Calculated properties

glassy InGaZnO₄, O atom (bonded to 2 Ga and 1 Zn; 2.61 Å from the defect) at interstitial H (charge -1; as H on metal; nearest metals Zn at 1.7 Å, Zn at 1.7 Å, Ga at 2.8 Å, Zn at 3.4 Å and Ga at 3.5 Å) by r2SCAN meta-GGA (remark: not checked against measurements; a learned potential made the glass; usually not the lowest form at this charge; includes a lasting rearrangement of the glass; without the cell's charged background, about 0.2 eV higher per unit of positive charge; with the core hole its sign may differ) => O 1s BE shift (initial state only) vs. mean O BE of the defect-free film 0.06 eV, O 1s binding energy shift in the initial-state approximation, relative to the same atom without the defect -0.02 eV